Simulation summary

optB88-vdW//rev-vdW-DF2 gives the elementary step Zn(C2H5)Cl* + * → ZnCl* + C2H5* on Ir(111) (remark: the same calculation in rev-vdW-DF2 missed its lab check) a transition-state energy referenced to the vapour-phase reactant of -1.26 eV. DD-PBE0 on HSE06 geometries predicts that Ir at the Ti position (Ir_Ti) in rutile (titanium(IV) oxide) (charge +3, spin 1, about D2h symmetry, nucleus: O with 1 Ir at 1.89 Å and 2 Ti at 2.10 Å, 1.89 Å from the atom with the most spin, mean of 2 alike) (remark: the ground state is unsure) has an a_iso(¹⁷O) of 3.97 MHz, a ¹⁷O anisotropic hfi parameter (A∥ − a)/2 of 10.8 MHz, an oxygen-17 quadrupole coupling constant (QCC) of 3.63 MHz and a local spin population from Voronoi analysis of -0.067 electrons. HSE06 on r2SCAN geometries predicts that InGaZnO4 (R3m) with Re on 11.1% of the Ga sites (1.4×10²¹ cm⁻³) (crystal with Ga and Zn in separate layers, periodic array of neutral dopants, at the undoped r2SCAN lattice, site symmetry m, no spin-orbit coupling) (remark: not checked against measurements; another form is close in energy, and other methods may prefer it) has a spin magnetic moment per dopant atom of 4 μB, a local magnetization on Re of 2.92 μB and a moment carried by the atoms neighbouring rhenium of 0.34 μB. HSE06 on r2SCAN geometries gives a Zn atom (bonded to 4 O; 3.47 Å from the defect) at an O vacancy holding one H (charge -1; as H on metal; the missing O was bonded to 2 Ga and 2 Zn; nearest metals Zn at 1.8 Å, Zn at 2.2 Å, Ga at 2.7 Å, Ga at 3.1 Å and Ga at 3.4 Å) in amorphous multicomponent oxide with In, Ga and Zn cations in a mole ratio of 1:3:6 (remark: such values missed their lab check; a learned potential made the glass; it may ionize in a larger cell; metals trap two of the electrons, and in HSE06 such forms are almost never as stable as charge +1) a ⁶⁷Zn quadrupole coupling constant (C_Q) of -20.0 MHz. r2SCAN+rVV10 predicts that Na₁/h-BN monolayer (single adatom) has a distance to the closest N atom at the energetically most favorable site of 3.83 Å, a height h at the preferred adsorption site, above the top atom of the clean surface of 3.54 Å, a Bader charge at the most stable site of 0.11 e and an adatom local spin magnetic moment, magnitude, by Hirshfeld analysis at the energetically most favourable site of 0.82 μB. optB88-vdW//rev-vdW-DF2 predicts that H2O(ads) → OH(ads) + H(ads) on acetylacetonate-covered Ru(0001) (2.5 ligands/nm²) (1.59 nm² cell, acac: acetylacetonate) (remark: the same calculation in rev-vdW-DF2 missed its lab check on clean surfaces' barriers; the clean surface's cell may differ in width) has a coverage-induced shift of the transition-state energy from its clean-surface value, both relative to the gas phase of -0.18 eV. rev-vdW-DF2 predicts that Pt(CH3)3Cp adsorbed on Si-terminated PtSi(011) (axes b < a < c) precovered with 3.8 N(CH3)2 per nm² (1.58 nm² cell) has a d_max(Pt-C) within the adsorbate of 2.35 Å and a length of the longest C-C bond within the adsorbed species of 1.44 Å. RPBE//r2SCAN+rVV10 gives the removal of one surface atom as AuCl2(g) on initially bare Au(111), after adsorbing 13.7 Cl per nm² (0.87 nm² cell) (remark: not checked against measurements; a rebuilt layer, which a real surface needn't reach; an upper bound) a lowest removal energy found among the sites, with any ligands supplied by the surface of 0.60 eV. r2SCAN+rVV10 predicts that an N atom (bonded to 2 N, and to Hf of the surface) of intact adsorbed benzotriazole on fluorinated monoclinic HfO2(-111), with 18.3 F per nm² (coverage 0.76 per nm²) (remark: the surface is metastable, as it has a lower form; a bond of the surface opens) has a length of the shortest nitrogen–nitrogen bond of 1.30 Å, a longest N–N bond length of 1.32 Å, a N(adsorbate)-Hf(surface) bond distance of 2.55 Å and a z coordinate relative to the highest non-hydrogen atom of the slab without adsorbate of -0.2 Å. PBEsol on HSE06 geometries gives N on O's site next to Zr on Si's site in α-quartz SiO2 (space group P3221) (charge +2, spin 1/2, about C1 symmetry, nucleus: N with 1 O at 1.32 Å, 1 Si at 1.79 Å and 1 Zr at 2.17 Å, part of the defect and with the most spin) an isotropic ¹⁴N hfcc of 17.8 MHz, a nitrogen-14 anisotropic hyperfine parameter (A∥ − a)/2 of 27.8 MHz, a ¹⁴N nuclear quadrupole coupling constant of -5.25 MHz and a local spin population from Voronoi analysis of 0.549 electrons. DLPNO-CCSD(T)/CBS//B3LYP-D4 plus ωB97M-V/SMD solvation with no outer waters and a literature proton hydration energy gives the aqueous equilibrium [Ge(C2H4NO2)2(OH)2] + H2O ⇌ [Ge(C2H4NO2)2(OH)3]⁻ + H⁺ (ligand, in any protonation state: glycinate) (remark: the same calculation in ωB97M-V/SMD missed its lab check; the method's mean absolute error on like measurements is 4.4 log units) a pK_a at 25 °C of 14.6. HISS + transition-state theory with r2SCAN prefactors predicts that interstitial hydrogen in amorphous indium gallium tin oxide (In:Ga:Sn = 4:1:1) (155-atom sample no. 4) (remark: a learned potential made the glass; the activation energy is too high, to judge by measurements on In-Ga-Zn oxides) has an activation energy Ea for diffusion of the defect with charge +1 between 100 and 400 °C of 1.68 eV and a log₁₀(D₀ / cm² s⁻¹) for charge state +1, 100–400 °C of -1.0. BEEF-vdW on rescaled rev-vdW-DF2 geometries gives an isolated Zr impurity on an outermost-layer site of the (111) surface of ferromagnetic Ni (remark: the same calculation in rev-vdW-DF2 missed its lab check on pure metals) a substitution energy of Zr for Ni relative to solid Zr and ferromagnetic bulk Ni of -1.38 eV and a segregation energy ΔE_seg referenced to a like site 4.0 Å beneath the surface (negative values favour this site) of -0.51 eV. r2SCAN predicts that the Be-Sc pair (Be_Ga–Sc_Ga) in gallium mononitride (charge -1) (remark: such values missed their lab check, which had only other elements) has an initial-state Ga 2p core-level binding-energy shift relative to the perfect crystal, averaged over 2 atoms 2.7 Å from the defect center of -0.45 eV, an initial-state Ga 2p core-level binding-energy shift relative to the perfect crystal, averaged over 2 atoms 2.8 Å from the defect center of -0.43 eV, an initial-state Ga 2p core-level binding-energy shift relative to the perfect crystal, averaged over 2 atoms 4.1 Å from the defect center of -0.43 eV and an initial-state Ga 2p core-level binding-energy shift relative to the perfect crystal, averaged over 2 atoms 4.5 Å from the defect center of -0.43 eV. RPBE on r2SCAN+rVV10 geometries predicts that a shorted metal-ferroelectric-metal structure of Pca2_1 HfO2(001) with Ti-terminated TiN(111) as top and bottom electrodes (8 cation planes thick, rock-salt TiN strained to fit the film, abrupt single-domain model, polarization counted from cubic fluorite, with 1 O removed for each outermost cation at its top interface, polarized away from the top interface) (remark: not checked against measurements; an energy is sensitive to spin; includes any change in the interface's reconstruction) has an uncorrected ΔE_red (stoichiometric → reduced interface, vs. O2 at 0 K) of 4.76 eV per O removed. HISS predicts that a Ge vacancy defect (Vac_Ge) in tetragonal germanium(IV) oxide (net spin 1 μB at charge -3 and 0 μB at charge -4) (remark: such values missed their lab check) has a reorganization energy in charge state -3, from the optimized geometry of charge state -4 of 1.57 eV, an electron–phonon coupling strength (Huang–Rhys factor) in charge state -3, from the geometry of charge state -4 of 33, an effective phonon energy at charge -3, -3/-4 configuration coordinate of 42 meV, a reorganization energy in charge state -4, from the optimized geometry of charge state -3 of 1.70 eV, an electron–phonon coupling strength (Huang–Rhys factor) in charge state -4, from the geometry of charge state -3 of 33 and an effective phonon energy at charge -4, -3/-4 configuration coordinate of 47 meV.